Relaxed structures from a DFT study of Al on Si's site at the Si core of the basal 90° Shockley partial in SiC (P63mc)

They can include metastable forms and reference structures, such as a clean host or a free molecule. Learned potentials proposed many of the starting structures, and made any amorphous part.

The defect in the dipole's cell (AlC448Si447, charge +1), relaxed in r2SCAN:
896
Lattice="19.5304 -20.1947 -1.4829 17.7455 20.1947 1.5496 0 0 12.3107" pbc="T T T"
C 7.01 -2.978 -0.083
Si 5.332 -2.252 -0.102
C 19.102 -17.97 -0.027
Si 20.902 -17.345 -0.03
C 20.982 -15.452 -0.007
C 15.69 -15.424 -0.007
Si 17.465 -14.799 -0.003
Si 22.777 -14.827 -0.002
C 17.499 -12.907 0.016
C 22.814 -12.922 0.023
Si 15.738 -12.272 0.018
Si 21.042 -12.286 0.022
Si 26.388 -12.317 0.045
C 10.428 -10.412 0.026
C 15.735 -10.395 0.035
C 21.051 -10.392 0.04
C 26.399 -10.399 0.05
Si 13.963 -9.775 0.035
Si 19.272 -9.76 0.041
Si 24.619 -9.75 0.047
C 8.647 -7.949 0.006
Si 10.419 -7.353 0.039
C 31.818 -5.323 0.033
Si 6.934 -4.85 -0.032
Si 28.181 -4.591 0.035
C 33.747 -2.815 0.004
C 28.179 -2.609 0.003
Si 31.984 -2.164 -0.004
C 13.94 -7.899 0.052
C 19.249 -7.864 0.059
C 24.615 -7.833 0.06
C 29.976 -7.834 0.053
Si 15.696 -7.257 0.06
Si 21.022 -7.232 0.062
Si 26.4 -7.182 0.062
C 10.412 -5.506 0.062
C 15.643 -5.375 0.083
C 20.967 -5.34 0.081
C 26.387 -5.263 0.075
Si 12.138 -4.817 0.084
Si 17.391 -4.728 0.086
Si 22.737 -4.693 0.083
C 12.083 -2.933 0.131
C 17.277 -2.835 0.107
C 22.611 -2.795 0.112
Si 15.481 -2.219 0.12
Si 20.794 -2.192 0.108
Si 26.212 -2.092 0.115
C 15.257 -0.334 0.147
C 20.597 -0.303 0.116
Si 18.778 0.323 0.115
Si 10.32 -2.406 0.156
Si 13.429 0.279 0.195
Si 24.064 0.373 0.18
C 25.856 -0.218 0.278
C 9.897 -0.573 0.452
C 8.309 -0.558 1.101
C 29.631 -0.199 1.339
C 4.436 -2.874 1.45
Si 7.89 -2.39 1.442
C 2.926 -0.318 1.417
Si 4.758 0.293 1.368
C 4.936 2.183 1.432
Si 6.778 2.767 1.439
Si 18.246 -17.332 1.514
C 23.655 -15.472 1.533
C 18.327 -15.441 1.532
Si 14.835 -14.773 1.534
Si 20.111 -14.811 1.535
Si 7.766 -7.347 1.539
C 7.779 -5.493 1.522
C 31.003 -2.763 1.539
Si 2.712 -2.213 1.454
Si 34.676 -2.19 1.536
Si 29.21 -2.064 1.508
C 34.882 -0.293 1.507
Si 36.686 0.334 1.511
Si 31.419 0.385 1.454
C 31.591 2.274 1.515
Si 33.366 2.885 1.525
Si 28.167 3.03 1.542
C 6.819 4.675 1.494
C 28.179 4.874 1.549
Si 29.949 5.459 1.548
C 12.208 9.775 1.55
Si 10.43 10.432 1.544
C 15.8 12.309 1.531
C 21.099 12.285 1.535
Si 17.584 12.931 1.528
Si 22.87 12.89 1.536
Si 12.243 12.967 1.531
C 17.644 14.825 1.508
C 22.908 14.765 1.512
Si 14.104 15.479 1.508
Si 19.435 15.452 1.503
C 19.553 17.35 1.472
Si 17.811 17.994 1.475
C 14.856 -12.893 1.553
C 20.15 -12.914 1.556
C 25.487 -12.947 1.576
Si 13.093 -12.266 1.555
Si 18.384 -12.281 1.558
Si 23.712 -12.296 1.567
C 13.087 -10.404 1.57
C 18.387 -10.394 1.576
C 23.724 -10.391 1.582
Si 11.313 -9.802 1.568
Si 16.614 -9.763 1.578
Si 21.942 -9.755 1.582
Si 27.291 -9.752 1.592
C 11.301 -7.943 1.578
C 16.587 -7.875 1.596
C 21.927 -7.851 1.598
C 27.297 -7.824 1.598
Si 13.053 -7.295 1.593
Si 18.351 -7.242 1.601
Si 23.707 -7.211 1.601
Si 29.08 -7.18 1.588
C 13.018 -5.423 1.619
C 18.293 -5.355 1.621
C 23.665 -5.31 1.618
C 29.095 -5.242 1.577
Si 9.542 -4.915 1.602
Si 14.751 -4.751 1.627
Si 20.052 -4.715 1.623
Si 30.926 -4.669 1.567
Si 25.447 -4.648 1.62
C 19.931 -2.82 1.644
Si 18.124 -2.203 1.647
C 10.511 2.085 1.648
C 15.94 2.202 1.645
C 21.249 2.23 1.636
C 26.433 2.395 1.634
Si 12.305 2.769 1.645
Si 17.701 2.837 1.633
Si 22.981 2.882 1.635
C 12.238 4.671 1.602
C 17.616 4.726 1.606
C 22.92 4.765 1.605
Si 8.627 5.286 1.56
Si 14.021 5.33 1.6
Si 19.378 5.366 1.601
Si 24.657 5.444 1.595
C 8.636 7.217 1.554
C 13.993 7.238 1.577
C 19.34 7.259 1.58
C 24.641 7.309 1.578
C 29.954 7.324 1.564
Si 12.204 7.861 1.568
Si 17.558 7.88 1.576
Si 22.866 7.901 1.578
Si 28.18 7.929 1.567
C 17.551 9.771 1.556
C 22.855 9.77 1.562
Si 15.776 10.406 1.55
Si 21.087 10.4 1.555
Si 26.396 10.385 1.566
C 9.557 -3.086 1.667
C 14.651 -2.859 1.657
C 25.354 -2.745 1.664
Si 12.867 -2.26 1.679
Si 23.486 -2.164 1.651
C 17.927 -0.316 1.657
C 23.222 -0.279 1.694
Si 16.109 0.309 1.674
Si 21.421 0.338 1.665
C 12.579 -0.377 1.761
Si 10.706 0.186 1.891
Si 26.623 0.547 1.865
Si 7.492 0.208 2.748
Si 28.827 0.546 2.827
C 5.618 -0.36 2.878
Si 20.9 -17.345 3.048
Si 6.934 -4.85 3.046
C 7.01 -2.978 2.994
Si 5.332 -2.253 2.976
C 32.234 -0.266 3.005
Si 2.071 0.321 2.966
Si 34.034 0.349 3.038
C 7.685 2.105 2.968
C 2.238 2.213 2.987
Si 4.055 2.826 2.979
Si 5.93 5.331 3.034
C 14.978 14.839 3.05
C 20.288 14.809 3.047
Si 22.07 15.424 3.043
Si 16.78 15.463 3.044
C 16.898 17.362 3.021
C 19.097 -17.97 3.052
C 20.981 -15.452 3.071
C 15.686 -15.425 3.07
Si 17.463 -14.8 3.074
Si 22.776 -14.828 3.076
C 17.498 -12.908 3.093
C 22.813 -12.923 3.1
Si 15.737 -12.273 3.095
Si 21.041 -12.287 3.099
Si 26.388 -12.317 3.122
C 10.428 -10.414 3.104
C 15.735 -10.396 3.113
C 21.051 -10.392 3.117
C 26.398 -10.4 3.127
Si 13.963 -9.776 3.113
Si 19.272 -9.76 3.118
Si 24.618 -9.75 3.125
C 8.647 -7.949 3.084
C 13.94 -7.899 3.13
C 19.249 -7.864 3.136
C 24.615 -7.833 3.138
C 29.974 -7.831 3.128
Si 10.42 -7.353 3.116
Si 15.696 -7.257 3.138
Si 21.021 -7.232 3.14
Si 26.399 -7.185 3.138
C 10.412 -5.506 3.14
C 26.383 -5.262 3.149
C 31.814 -5.321 3.108
Si 28.178 -4.587 3.111
C 33.735 -2.813 3.077
C 28.169 -2.606 3.081
Si 31.968 -2.159 3.065
C 34.204 2.239 3.06
C 29.01 2.394 3.054
Si 9.545 2.692 3.139
Si 30.769 2.947 3.056
C 9.528 4.625 3.118
C 14.937 4.709 3.145
C 20.275 4.739 3.145
C 25.543 4.84 3.132
C 30.812 4.818 3.08
Si 11.321 5.295 3.131
Si 16.709 5.353 3.141
Si 22.026 5.388 3.139
Si 27.297 5.476 3.094
C 11.311 7.218 3.109
C 16.672 7.251 3.118
C 21.996 7.271 3.119
C 27.294 7.332 3.104
Si 9.53 7.862 3.094
Si 14.885 7.871 3.113
Si 20.218 7.886 3.116
Si 25.518 7.921 3.113
C 9.537 9.784 3.082
C 14.883 9.771 3.093
C 20.207 9.769 3.097
C 25.511 9.778 3.106
Si 13.105 10.412 3.087
Si 18.437 10.404 3.092
Si 23.736 10.391 3.098
C 13.129 12.325 3.071
C 18.457 12.3 3.071
C 23.739 12.262 3.08
Si 14.921 12.941 3.068
Si 20.233 12.92 3.069
C 15.643 -5.375 3.161
C 20.966 -5.339 3.159
Si 12.138 -4.817 3.162
Si 17.391 -4.727 3.164
Si 22.736 -4.696 3.162
C 12.083 -2.933 3.208
C 17.276 -2.834 3.185
C 22.616 -2.8 3.186
Si 10.32 -2.406 3.234
Si 15.481 -2.219 3.198
Si 20.788 -2.19 3.184
Si 26.221 -2.085 3.192
C 15.259 -0.333 3.224
C 20.574 -0.304 3.198
Si 18.768 0.323 3.195
Si 24.036 0.371 3.245
C 13.247 2.17 3.197
C 18.605 2.215 3.176
C 23.864 2.263 3.178
Si 15.02 2.817 3.179
Si 20.353 2.853 3.169
Si 25.56 2.982 3.159
C 25.829 -0.222 3.346
Si 13.429 0.279 3.272
C 9.897 -0.573 3.53
C 8.309 -0.558 4.179
C 29.612 -0.204 4.409
Si 4.759 0.293 4.445
C 4.436 -2.875 4.527
Si 7.89 -2.39 4.52
Si 2.713 -2.213 4.532
C 2.929 -0.318 4.494
Si 31.396 0.387 4.518
C 4.937 2.183 4.51
Si 6.778 2.767 4.517
C 17.999 19.892 4.534
Si 18.243 -17.332 4.593
C 23.655 -15.472 4.61
C 18.324 -15.442 4.61
Si 14.833 -14.773 4.61
Si 20.11 -14.812 4.613
C 14.855 -12.894 4.631
C 20.149 -12.914 4.634
Si 13.091 -12.269 4.632
Si 18.383 -12.282 4.635
Si 23.712 -12.297 4.645
C 13.087 -10.405 4.648
Si 11.313 -9.803 4.645
Si 7.766 -7.347 4.616
C 7.779 -5.493 4.599
Si 30.922 -4.669 4.642
C 30.995 -2.764 4.613
Si 34.666 -2.189 4.611
Si 29.201 -2.071 4.587
C 34.858 -0.291 4.589
Si 36.676 0.334 4.591
C 31.583 2.273 4.588
Si 33.36 2.884 4.597
Si 28.163 3.031 4.6
C 6.819 4.675 4.572
C 28.178 4.872 4.623
Si 8.627 5.285 4.638
Si 29.948 5.457 4.62
C 8.635 7.217 4.632
C 29.953 7.322 4.641
Si 12.204 7.861 4.646
Si 28.18 7.926 4.644
C 12.207 9.775 4.628
C 17.551 9.771 4.634
C 22.856 9.769 4.64
Si 10.43 10.432 4.62
Si 15.776 10.406 4.629
Si 21.087 10.4 4.633
Si 26.397 10.385 4.644
C 15.801 12.309 4.61
C 21.099 12.285 4.612
Si 17.585 12.931 4.607
Si 22.871 12.89 4.613
Si 12.242 12.968 4.607
C 17.645 14.825 4.587
C 22.908 14.765 4.59
Si 14.1 15.48 4.584
Si 19.435 15.452 4.581
C 19.553 17.35 4.551
Si 17.811 17.995 4.554
C 25.487 -12.947 4.654
C 18.387 -10.395 4.653
C 23.724 -10.392 4.659
Si 16.613 -9.763 4.655
Si 21.942 -9.756 4.66
Si 27.291 -9.753 4.669
C 11.301 -7.944 4.655
C 16.587 -7.875 4.674
C 21.926 -7.852 4.676
C 27.296 -7.826 4.674
Si 13.053 -7.295 4.671
Si 18.351 -7.243 4.678
Si 23.705 -7.213 4.68
Si 29.079 -7.181 4.664
C 13.018 -5.423 4.697
C 18.293 -5.355 4.698
C 23.662 -5.312 4.697
C 29.093 -5.244 4.651
Si 9.542 -4.915 4.68
Si 14.752 -4.751 4.704
Si 20.052 -4.715 4.702
Si 25.443 -4.656 4.695
C 9.557 -3.086 4.744
C 14.651 -2.859 4.735
C 19.93 -2.82 4.722
C 25.347 -2.752 4.712
Si 18.123 -2.202 4.725
Si 23.478 -2.169 4.728
C 17.924 -0.316 4.74
Si 21.405 0.338 4.74
C 10.511 2.085 4.725
C 15.94 2.202 4.724
C 21.247 2.23 4.713
C 26.425 2.4 4.696
Si 12.305 2.769 4.723
Si 17.701 2.837 4.712
Si 22.977 2.885 4.705
C 12.238 4.671 4.68
C 17.616 4.726 4.685
C 22.92 4.766 4.682
Si 14.021 5.33 4.678
Si 19.377 5.367 4.68
Si 24.658 5.441 4.667
C 13.993 7.238 4.655
C 19.34 7.259 4.658
C 24.643 7.306 4.655
Si 17.558 7.88 4.654
Si 22.866 7.9 4.655
Si 12.867 -2.259 4.757
C 12.579 -0.377 4.839
C 23.202 -0.283 4.764
Si 16.108 0.309 4.755
Si 26.597 0.554 4.899
Si 10.706 0.186 4.969
Si 7.493 0.207 5.826
Si 28.779 0.556 5.863
C 5.619 -0.36 5.955
Si 2.072 0.321 6.042
C 7.685 2.105 6.046
C 19.098 -17.97 6.127
Si 20.901 -17.345 6.125
C 20.981 -15.452 6.148
C 15.683 -15.424 6.149
Si 6.934 -4.851 6.124
C 7.011 -2.978 6.072
Si 5.333 -2.253 6.054
Si 31.957 -2.164 6.141
C 32.175 -0.263 6.096
Si 34.017 0.354 6.124
C 2.238 2.212 6.064
C 34.193 2.24 6.14
C 29.005 2.388 6.12
Si 4.056 2.826 6.057
Si 30.763 2.95 6.122
Si 5.93 5.331 6.112
C 13.127 12.327 6.148
C 18.458 12.3 6.149
Si 14.92 12.942 6.145
Si 20.234 12.92 6.147
C 14.976 14.841 6.127
C 20.289 14.808 6.124
Si 22.07 15.424 6.12
Si 16.778 15.465 6.121
C 16.892 17.365 6.098
Si 17.463 -14.799 6.152
Si 22.776 -14.827 6.153
C 17.497 -12.908 6.171
C 22.813 -12.923 6.178
Si 15.736 -12.274 6.173
Si 21.041 -12.287 6.177
Si 26.388 -12.317 6.2
C 10.429 -10.414 6.181
C 15.734 -10.397 6.19
C 21.05 -10.393 6.194
C 26.398 -10.4 6.205
Si 13.963 -9.776 6.19
Si 19.272 -9.76 6.196
Si 24.618 -9.751 6.202
C 8.648 -7.95 6.161
C 13.94 -7.899 6.207
C 19.248 -7.864 6.214
C 24.613 -7.835 6.215
C 29.974 -7.833 6.203
Si 10.42 -7.353 6.194
Si 15.696 -7.257 6.215
Si 21.021 -7.233 6.218
Si 26.398 -7.187 6.216
C 10.412 -5.506 6.217
C 15.643 -5.375 6.239
C 20.965 -5.34 6.236
C 26.381 -5.27 6.224
C 31.812 -5.317 6.184
Si 12.138 -4.817 6.239
Si 17.391 -4.727 6.242
Si 22.735 -4.696 6.244
Si 28.173 -4.599 6.188
C 33.729 -2.807 6.153
C 28.159 -2.619 6.158
Si 9.545 2.692 6.216
Si 20.355 2.853 6.249
Si 25.56 2.99 6.214
C 9.528 4.625 6.195
C 14.937 4.709 6.223
C 20.277 4.738 6.224
C 25.545 4.839 6.21
C 30.808 4.816 6.156
Si 11.321 5.295 6.209
Si 16.709 5.353 6.219
Si 22.027 5.388 6.217
Si 27.301 5.469 6.172
C 11.311 7.218 6.187
C 16.672 7.251 6.196
C 21.996 7.271 6.197
C 27.296 7.325 6.183
Si 9.53 7.862 6.171
Si 14.884 7.871 6.191
Si 20.218 7.886 6.194
Si 25.519 7.918 6.191
C 9.537 9.784 6.159
C 14.883 9.771 6.171
C 20.207 9.769 6.175
C 25.512 9.775 6.184
Si 13.105 10.413 6.164
Si 18.437 10.404 6.17
Si 23.737 10.389 6.176
C 23.739 12.261 6.157
C 12.083 -2.933 6.286
C 17.277 -2.835 6.264
C 22.608 -2.797 6.264
Si 10.32 -2.406 6.311
Si 15.481 -2.219 6.276
Si 20.789 -2.192 6.263
Si 26.198 -2.124 6.265
C 15.258 -0.334 6.303
C 20.584 -0.303 6.285
Si 18.771 0.323 6.279
Si 23.996 0.376 6.302
C 13.247 2.17 6.275
C 18.608 2.215 6.255
C 23.864 2.268 6.252
Si 15.02 2.817 6.258
C 25.798 -0.236 6.375
Si 13.429 0.279 6.351
C 9.897 -0.573 6.608
C 8.309 -0.558 7.256
C 29.377 -0.194 7.535
Si 4.759 0.293 7.523
C 4.436 -2.875 7.605
Si 7.89 -2.39 7.597
Si 2.713 -2.213 7.609
C 2.928 -0.318 7.571
Si 31.398 0.42 7.622
C 4.937 2.183 7.587
Si 6.778 2.767 7.594
C 6.819 4.675 7.649
C 19.552 17.35 7.628
Si 17.81 17.995 7.63
C 18.001 19.891 7.607
Si 18.246 -17.331 7.669
C 23.656 -15.472 7.688
C 18.325 -15.441 7.687
Si 14.834 -14.774 7.692
Si 20.111 -14.811 7.69
C 14.853 -12.895 7.709
C 20.149 -12.914 7.712
C 25.487 -12.947 7.732
Si 13.091 -12.267 7.711
Si 18.383 -12.281 7.713
Si 23.712 -12.296 7.722
C 13.087 -10.405 7.725
C 18.387 -10.394 7.731
C 23.724 -10.392 7.738
Si 11.313 -9.802 7.723
Si 16.614 -9.763 7.732
Si 21.941 -9.757 7.737
Si 27.29 -9.751 7.748
C 11.301 -7.943 7.733
Si 7.766 -7.347 7.694
Si 13.053 -7.295 7.748
Si 29.08 -7.184 7.74
C 7.779 -5.493 7.677
C 29.096 -5.255 7.725
Si 30.919 -4.665 7.717
C 25.314 -2.777 7.744
C 30.996 -2.745 7.681
Si 34.667 -2.188 7.686
Si 29.179 -2.114 7.686
C 34.868 -0.291 7.656
Si 36.681 0.334 7.663
C 31.565 2.287 7.673
Si 33.361 2.89 7.679
Si 28.176 3.009 7.671
C 28.178 4.851 7.705
Si 8.627 5.286 7.716
Si 24.661 5.439 7.748
Si 29.947 5.452 7.699
C 8.636 7.217 7.709
C 13.993 7.238 7.732
C 19.34 7.259 7.736
C 24.644 7.303 7.733
C 29.952 7.317 7.719
Si 12.204 7.861 7.724
Si 17.558 7.88 7.732
Si 22.867 7.899 7.733
Si 28.18 7.927 7.721
C 12.207 9.775 7.705
C 17.551 9.771 7.712
C 22.857 9.768 7.717
Si 10.43 10.432 7.697
Si 15.776 10.406 7.706
Si 21.088 10.399 7.711
Si 26.397 10.384 7.721
C 15.8 12.31 7.687
C 21.1 12.285 7.69
Si 17.584 12.931 7.684
Si 22.871 12.889 7.691
Si 12.241 12.969 7.684
C 17.644 14.825 7.663
C 22.908 14.765 7.668
Si 14.097 15.483 7.66
Si 19.435 15.452 7.658
C 16.587 -7.875 7.751
C 21.925 -7.855 7.754
C 27.295 -7.823 7.753
Si 18.351 -7.243 7.756
Si 23.704 -7.215 7.758
C 13.018 -5.423 7.774
C 18.294 -5.355 7.776
C 23.659 -5.321 7.775
Si 9.542 -4.915 7.758
Si 14.752 -4.751 7.782
Si 20.053 -4.716 7.781
Si 25.437 -4.647 7.769
C 9.557 -3.086 7.822
C 14.651 -2.859 7.813
C 19.934 -2.821 7.802
Si 12.867 -2.26 7.835
Si 18.126 -2.203 7.805
Si 23.504 -2.182 7.803
C 17.925 -0.317 7.819
Si 16.108 0.309 7.833
Si 21.424 0.339 7.829
C 10.511 2.085 7.803
C 15.941 2.201 7.802
C 21.256 2.23 7.793
C 26.44 2.382 7.761
Si 12.305 2.769 7.801
Si 17.702 2.837 7.79
Si 22.983 2.891 7.787
C 12.238 4.671 7.758
C 17.616 4.726 7.763
C 22.923 4.767 7.76
Si 14.021 5.33 7.756
Si 19.378 5.367 7.758
C 12.579 -0.377 7.917
C 23.248 -0.278 7.86
Si 26.386 0.578 7.88
Si 10.706 0.186 8.047
Si 7.492 0.208 8.903
C 5.618 -0.36 9.033
C 7.01 -2.978 9.149
Si 5.332 -2.253 9.131
Si 2.072 0.321 9.118
Si 29.033 0.574 9.137
C 7.685 2.105 9.123
C 2.238 2.212 9.141
Si 4.056 2.826 9.134
C 19.1 -17.97 9.204
Si 20.902 -17.345 9.202
C 20.982 -15.452 9.225
C 15.688 -15.423 9.227
Si 17.466 -14.798 9.23
Si 22.777 -14.827 9.231
C 17.498 -12.907 9.249
C 8.647 -7.949 9.239
Si 6.934 -4.85 9.201
C 33.734 -2.809 9.231
C 28.291 -2.676 9.244
Si 31.965 -2.164 9.22
C 32.214 -0.262 9.154
Si 34.037 0.352 9.188
C 34.198 2.24 9.214
C 28.981 2.379 9.231
Si 30.777 2.957 9.228
C 30.802 4.815 9.24
Si 5.93 5.331 9.19
Si 9.53 7.863 9.249
C 9.537 9.785 9.237
C 14.883 9.771 9.248
Si 13.105 10.413 9.241
Si 18.437 10.404 9.247
C 13.127 12.327 9.225
C 18.458 12.3 9.226
C 23.739 12.261 9.235
Si 14.92 12.943 9.222
Si 20.234 12.92 9.224
C 14.975 14.843 9.202
C 20.289 14.808 9.202
Si 22.07 15.423 9.198
Si 16.778 15.465 9.198
C 16.892 17.364 9.174
C 22.813 -12.923 9.256
Si 15.737 -12.273 9.251
Si 21.042 -12.287 9.255
Si 26.388 -12.317 9.278
C 10.428 -10.413 9.258
C 15.735 -10.396 9.267
C 21.051 -10.393 9.272
C 26.399 -10.4 9.283
Si 13.963 -9.776 9.268
Si 19.272 -9.76 9.274
Si 24.619 -9.749 9.28
C 13.94 -7.899 9.285
C 19.249 -7.864 9.292
C 24.616 -7.833 9.293
C 29.974 -7.831 9.283
Si 10.42 -7.353 9.271
Si 15.696 -7.257 9.293
Si 21.021 -7.233 9.296
Si 26.399 -7.174 9.295
C 10.412 -5.506 9.295
C 15.643 -5.375 9.316
C 20.966 -5.341 9.315
C 26.387 -5.251 9.306
C 31.813 -5.316 9.259
Si 12.138 -4.817 9.317
Si 17.391 -4.728 9.32
Si 22.738 -4.699 9.32
Si 28.202 -4.597 9.272
C 17.277 -2.835 9.342
C 22.627 -2.801 9.345
Si 20.801 -2.195 9.342
Al 26.303 -2.142 9.346
C 18.611 2.215 9.332
C 23.877 2.28 9.332
Si 9.545 2.692 9.294
Si 15.02 2.817 9.335
Si 20.359 2.854 9.327
Si 25.58 2.981 9.342
C 9.528 4.625 9.273
C 14.937 4.709 9.301
C 20.278 4.739 9.301
C 25.553 4.832 9.285
Si 11.32 5.295 9.287
Si 16.709 5.353 9.296
Si 22.028 5.388 9.296
Si 27.304 5.472 9.253
C 11.311 7.218 9.264
C 16.672 7.252 9.274
C 21.996 7.27 9.275
C 27.297 7.327 9.258
Si 14.884 7.871 9.268
Si 20.218 7.886 9.272
Si 25.52 7.918 9.268
C 20.208 9.769 9.253
C 25.512 9.775 9.261
Si 23.737 10.389 9.254
C 12.083 -2.933 9.364
Si 10.32 -2.406 9.389
Si 15.481 -2.219 9.354
C 15.258 -0.334 9.381
C 20.59 -0.306 9.36
Si 13.429 0.279 9.428
Si 18.775 0.322 9.355
Si 24.076 0.409 9.394
C 13.247 2.17 9.352
C 26.067 -0.136 9.485
C 9.897 -0.573 9.685
C 8.309 -0.558 10.334
C 2.928 -0.318 10.648
C 29.661 -0.221 10.625
Si 4.758 0.293 10.6
Si 18.249 -17.331 10.748
C 4.436 -2.875 10.682
Si 7.889 -2.39 10.675
Si 2.713 -2.213 10.686
Si 29.239 -2.11 10.746
C 34.873 -0.291 10.732
Si 36.684 0.334 10.74
Si 31.458 0.39 10.713
C 4.937 2.183 10.664
Si 6.778 2.767 10.672
C 6.819 4.675 10.727
C 17.644 14.825 10.74
C 22.908 14.765 10.745
Si 14.099 15.482 10.738
Si 19.435 15.452 10.735
C 19.553 17.35 10.705
Si 17.81 17.995 10.707
C 18.002 19.892 10.682
C 23.656 -15.472 10.766
C 18.328 -15.441 10.765
Si 14.837 -14.77 10.771
Si 20.112 -14.811 10.768
C 14.857 -12.891 10.787
C 20.15 -12.914 10.789
C 25.487 -12.947 10.809
Si 13.093 -12.265 10.79
Si 18.384 -12.281 10.791
Si 23.712 -12.296 10.8
C 13.087 -10.403 10.803
C 18.387 -10.394 10.809
C 23.724 -10.391 10.815
Si 11.313 -9.802 10.801
Si 16.614 -9.763 10.81
Si 21.942 -9.756 10.815
Si 27.291 -9.75 10.825
C 11.301 -7.943 10.811
C 16.587 -7.875 10.829
C 21.926 -7.854 10.832
C 27.297 -7.822 10.83
Si 7.766 -7.347 10.772
Si 13.053 -7.295 10.826
Si 18.351 -7.243 10.834
Si 23.706 -7.212 10.835
Si 29.082 -7.183 10.825
C 7.779 -5.493 10.755
C 29.103 -5.256 10.817
Si 9.541 -4.915 10.835
Si 30.932 -4.674 10.804
C 31.029 -2.769 10.784
Si 34.671 -2.189 10.766
C 31.588 2.277 10.752
Si 33.369 2.889 10.76
Si 28.161 3.044 10.806
C 12.238 4.671 10.835
C 17.616 4.726 10.839
C 22.924 4.766 10.838
C 28.182 4.879 10.785
Si 8.627 5.286 10.793
Si 14.021 5.33 10.834
Si 19.378 5.367 10.835
Si 24.663 5.438 10.828
Si 29.95 5.463 10.788
C 8.636 7.217 10.787
C 13.993 7.238 10.81
C 19.34 7.259 10.813
C 24.645 7.304 10.808
C 29.955 7.325 10.798
Si 12.204 7.862 10.801
Si 17.558 7.88 10.809
Si 22.868 7.899 10.81
Si 28.18 7.928 10.8
C 12.207 9.775 10.783
C 17.551 9.771 10.789
C 22.857 9.768 10.795
Si 10.43 10.433 10.775
Si 15.776 10.406 10.783
Si 21.088 10.399 10.788
Si 26.397 10.385 10.799
C 15.8 12.31 10.763
C 21.099 12.285 10.768
Si 17.584 12.931 10.761
Si 22.871 12.89 10.769
Si 12.241 12.97 10.76
C 13.018 -5.423 10.852
C 18.294 -5.355 10.854
C 23.663 -5.317 10.852
Si 14.751 -4.751 10.86
Si 20.053 -4.716 10.857
Si 25.44 -4.635 10.863
C 9.557 -3.086 10.899
C 14.651 -2.859 10.89
C 19.935 -2.822 10.877
C 25.316 -2.765 10.948
Si 12.867 -2.26 10.912
Si 18.127 -2.204 10.88
Si 23.512 -2.181 10.892
C 17.926 -0.317 10.893
C 23.284 -0.281 10.917
Si 16.109 0.308 10.91
Si 21.442 0.34 10.89
C 10.511 2.085 10.881
C 15.941 2.201 10.878
C 21.259 2.23 10.867
C 26.437 2.417 10.889
Si 12.304 2.769 10.878
Si 17.702 2.837 10.866
Si 22.988 2.887 10.875
C 12.578 -0.377 10.994
Si 10.706 0.186 11.124
Si 26.663 0.583 11.134
Si 7.492 0.208 11.981
C 5.618 -0.359 12.111
Si 28.848 0.559 12.104
C 32.255 -0.269 12.247
Si 2.072 0.321 12.196
C 7.685 2.105 12.201
C 2.239 2.213 12.219
Si 4.056 2.826 12.212
Si 34.05 0.349 12.276
C 34.207 2.239 12.293
C 29.022 2.404 12.3
Si 30.777 2.955 12.303
C 30.815 4.822 12.316
Si 5.93 5.331 12.267
Si 27.298 5.479 12.334
C 11.311 7.218 12.342
C 27.295 7.333 12.337
Si 9.53 7.863 12.327
Si 14.884 7.871 12.346
Si 20.218 7.886 12.349
Si 25.518 7.92 12.346
C 9.537 9.785 12.315
C 14.883 9.772 12.325
C 20.207 9.769 12.33
C 25.51 9.777 12.339
Si 13.105 10.413 12.319
Si 18.437 10.404 12.325
Si 23.736 10.39 12.331
C 13.127 12.327 12.302
C 18.457 12.3 12.304
C 23.739 12.261 12.313
Si 14.92 12.942 12.299
Si 20.233 12.92 12.302
C 14.976 14.841 12.28
C 20.288 14.808 12.279
Si 22.07 15.424 12.275
Si 16.779 15.464 12.276
C 16.895 17.363 12.252
C 13.247 2.17 12.429
C 18.61 2.215 12.407
C 23.87 2.265 12.415
Si 9.545 2.692 12.372
Si 15.02 2.818 12.412
Si 20.358 2.852 12.403
Si 25.564 2.99 12.417
C 9.528 4.625 12.351
C 14.937 4.709 12.378
C 20.278 4.738 12.377
C 25.544 4.845 12.371
Si 11.32 5.295 12.364
Si 16.709 5.353 12.373
Si 22.028 5.387 12.374
C 16.672 7.252 12.351
C 21.997 7.271 12.352
C 18.002 19.892 13.762
